{"compound": "trigonal BaInAlF6", "space_group": "P3m1, No. 156", "method": "DFT-r2SCAN", "phonon free energy at 50 K [meV/atom]": 46, "phonon free energy at 100 K [meV/atom]": 43, "phonon free energy at 200 K [meV/atom]": 26, "phonon free energy at 298 K [meV/atom]": 0.0, "phonon free energy at 600 K [meV/atom]": -118, "phonon free energy at 1000 K [meV/atom]": -333}
{"compound": "orthorhombic Ba5(BO3)3F", "space_group": "Pnma, No. 62", "method": "DFT-r2SCAN", "phonon free energy at 50 K [meV/atom]": 74, "phonon free energy at 100 K [meV/atom]": 71, "phonon free energy at 200 K [meV/atom]": 57, "phonon free energy at 298 K [meV/atom]": 35, "phonon free energy at 600 K [meV/atom]": -66, "phonon free energy at 1000 K [meV/atom]": -253}
{"compound": "NdVO4", "space_group": "I41/amd", "method": "DFT-r2SCAN", "phonon free energy at 50 K [meV/atom]": 70, "phonon free energy at 100 K [meV/atom]": 69, "phonon free energy at 200 K [meV/atom]": 59, "phonon free energy at 298 K [meV/atom]": 41, "phonon free energy at 600 K [meV/atom]": -48, "phonon free energy at 1000 K [meV/atom]": -220}
{"compound": "Ag2HgI4", "space_group": "I-4", "method": "r2SCAN+rVV10", "phonon free energy at 50 K [meV/atom]": 10, "phonon free energy at 100 K [meV/atom]": -2, "phonon free energy at 200 K [meV/atom]": -43, "phonon free energy at 298 K [meV/atom]": -95, "phonon free energy at 600 K [meV/atom]": -301, "phonon free energy at 1000 K [meV/atom]": -634}
{"compound": "alpha-titanium monoxide", "method": "r2SCAN+U", "phonon free energy at 50 K [meV/atom]": 65, "phonon free energy at 100 K [meV/atom]": 64, "phonon free energy at 200 K [meV/atom]": 58, "phonon free energy at 298 K [meV/atom]": 44, "phonon free energy at 600 K [meV/atom]": -35, "phonon free energy at 1000 K [meV/atom]": -196}
{"compound": "YPd2Si2", "space_group": "I4/mmm", "method": "DFT-r2SCAN", "phonon free energy at 50 K [meV/atom]": 36, "phonon free energy at 100 K [meV/atom]": 33, "phonon free energy at 200 K [meV/atom]": 16, "phonon free energy at 298 K [meV/atom]": -11, "phonon free energy at 600 K [meV/atom]": -136, "phonon free energy at 1000 K [meV/atom]": -360}
{"compound": "rhombohedral Cs4CdNi3F12", "space_group": "R-3m, No. 166", "method": "r2SCAN+U", "phonon free energy at 50 K [meV/atom]": 38, "phonon free energy at 100 K [meV/atom]": 35, "phonon free energy at 200 K [meV/atom]": 17, "phonon free energy at 298 K [meV/atom]": -10, "phonon free energy at 600 K [meV/atom]": -135, "phonon free energy at 1000 K [meV/atom]": -360}
{"compound": "bcc tantalum", "method": "DFT-r2SCAN", "phonon free energy at 50 K [meV/atom]": 20, "phonon free energy at 100 K [meV/atom]": 15, "phonon free energy at 200 K [meV/atom]": -11, "phonon free energy at 298 K [meV/atom]": -49, "phonon free energy at 600 K [meV/atom]": -208, "phonon free energy at 1000 K [meV/atom]": -479}
{"compound": "orthorhombic RbBa2BiO5", "space_group": "Immm, No. 71", "method": "DFT-r2SCAN", "phonon free energy at 50 K [meV/atom]": 42, "phonon free energy at 100 K [meV/atom]": 38, "phonon free energy at 200 K [meV/atom]": 20, "phonon free energy at 298 K [meV/atom]": -7, "phonon free energy at 600 K [meV/atom]": -131, "phonon free energy at 1000 K [meV/atom]": -354}
{"compound": "orthorhombic CaAg2", "space_group": "Imma, No. 74", "method": "DFT-r2SCAN", "phonon free energy at 50 K [meV/atom]": 19, "phonon free energy at 100 K [meV/atom]": 12, "phonon free energy at 200 K [meV/atom]": -16, "phonon free energy at 298 K [meV/atom]": -56, "phonon free energy at 600 K [meV/atom]": -223, "phonon free energy at 1000 K [meV/atom]": -504}
{"compound": "monoclinic PbCdOCl2", "space_group": "P2_1/c, No. 14", "method": "DFT-r2SCAN", "phonon free energy at 50 K [meV/atom]": 31, "phonon free energy at 100 K [meV/atom]": 25, "phonon free energy at 200 K [meV/atom]": 1, "phonon free energy at 298 K [meV/atom]": -33, "phonon free energy at 600 K [meV/atom]": -180, "phonon free energy at 1000 K [meV/atom]": -434}
{"compound": "monoclinic KNdPdO3", "space_group": "C2/m, No. 12", "method": "DFT-r2SCAN", "phonon free energy at 50 K [meV/atom]": 49, "phonon free energy at 100 K [meV/atom]": 47, "phonon free energy at 200 K [meV/atom]": 34, "phonon free energy at 298 K [meV/atom]": 11, "phonon free energy at 600 K [meV/atom]": -96, "phonon free energy at 1000 K [meV/atom]": -296}
{"compound": "chlorothionite (K2Cu(SO4)Cl2)", "method": "DFT-r2SCAN", "phonon free energy at 50 K [meV/atom]": 62, "phonon free energy at 100 K [meV/atom]": 58, "phonon free energy at 200 K [meV/atom]": 41, "phonon free energy at 298 K [meV/atom]": 16, "phonon free energy at 600 K [meV/atom]": -97, "phonon free energy at 1000 K [meV/atom]": -302}
{"compound": "rhombohedral BaSr7MnTi7O24", "space_group": "R3m, No. 160", "method": "r2SCAN+U", "phonon free energy at 50 K [meV/atom]": 59, "phonon free energy at 100 K [meV/atom]": 58, "phonon free energy at 200 K [meV/atom]": 47, "phonon free energy at 298 K [meV/atom]": 29, "phonon free energy at 600 K [meV/atom]": -65, "phonon free energy at 1000 K [meV/atom]": -246}
{"compound": "Ti2AlC MAX phase", "space_group": "P63/mmc", "method": "DFT-r2SCAN", "phonon free energy at 50 K [meV/atom]": 66, "phonon free energy at 100 K [meV/atom]": 65, "phonon free energy at 200 K [meV/atom]": 57, "phonon free energy at 298 K [meV/atom]": 43, "phonon free energy at 600 K [meV/atom]": -39, "phonon free energy at 1000 K [meV/atom]": -203}
{"compound": "CaLa2HfO6", "space_group": "P21/c", "method": "DFT-r2SCAN", "phonon free energy at 50 K [meV/atom]": 54, "phonon free energy at 100 K [meV/atom]": 52, "phonon free energy at 200 K [meV/atom]": 40, "phonon free energy at 298 K [meV/atom]": 19, "phonon free energy at 600 K [meV/atom]": -82, "phonon free energy at 1000 K [meV/atom]": -273}